Calculations on MoRb2OBr5 [I4mm] with r2SCAN+U+rVV10 yield a mean Bader basin volume (Rb) of 28.7 Å³, a mean Bader basin volume (Mo) of 12.2 Å³, a mean Bader basin volume (O) of 20.9 Å³ and a mean Bader basin volume (Br) of 36.7 Å³. With r2SCAN+rVV10, we obtain for C8H20O4P2Se5 [P-1] a mean Bader basin volume (C) of 9.2 Å³, a mean Bader basin volume (H) of 7.0 Å³, a mean Bader basin volume (P) of 9.1 Å³, a mean Bader basin volume (O) of 14.3 Å³ and a mean Bader basin volume (Se) of 34.3 Å³. With r2SCAN+U, we obtain for NiMg7Si4O16 [P-1] a mean Bader basin volume (Mg) of 4.7 Å³, a mean Bader basin volume (Ni) of 9.1 Å³, a mean Bader basin volume (Si) of 2.8 Å³ and a mean Bader basin volume (O) of 14.7 Å³. With r2SCAN+rVV10, we obtain for TmHI2 [R3m] a mean Bader basin volume (Tm) of 14.6 Å³, a mean Bader basin volume (H) of 7.9 Å³ and a mean Bader basin volume (I) of 39.9 Å³.